crystal  symmetry  theory  lowest ω_opt(Γ) (< 0 if imaginary) [cm⁻¹]
BaCu2SiSe2Te2  C2  r²SCAN  36.55